ordered Ge0.25Si0.75 (space group P-4m2, no. 115), Ge-site Ba (BaGe), ordered alloy
functional: HSE06
shortest Ba–Si separation, defect charge 0: 3.01 Å
off-centre displacement of the Ba atom at charge 0: 1.11 Å
shortest Ba–Si separation, defect charge -1: 3.07 Å
off-centre displacement of the Ba atom at charge -1: 1.08 Å
shortest Ba–Si separation, defect charge -2: 3.08 Å
off-centre displacement of the Ba atom at charge -2: 1.06 Å

zinc blende SiC, C-site Ba (BaC)
functional: HSE06
shortest Ba–Si separation, defect charge +1: 2.76 Å
off-centre displacement of the Ba atom at charge +1: 0.03 Å